Computed values

ωB97M-V/SMD//B3LYP-D4 with 12 explicit outer waters and a learned potential's vibrations gives the aqueous conversion of [Cr(C2H7NO)(C2H8NO)(OH)(H2O)2]³⁺ (octahedral, quartet, ligand bound by 2 alcohol OH and 1 amine N, protonated at amine N and coordinated alcohol O ×2) to [Cr(C2H7NO)(C2H8NO)(OH)(H2O)3]³⁺ (octahedral, quartet, ligand bound by 1 alcohol OH and 1 amine N, protonated at alcohol O, amine N and coordinated alcohol O) (balanced by liquid water; ligand, in any protonation state: ethanolamine) (remark: not checked against measurements; unsure by about 10 kJ/mol) a standard Gibbs energy change at 25 °C of 26.0 kJ/mol.